DFT results

When Pd_Au^{0} in Ag5Au2Pd (Pbam) (32-site supercell, all Δμ = 0 relative to the elemental phases) is calculated with WC (remark: doubtful: it includes the strain energy of another functional's geometry), the formation energy is 0.1 eV.